Calculations on Ca5Co2N6 (#15) with r²SCAN yield a C46 of -10.9 GPa.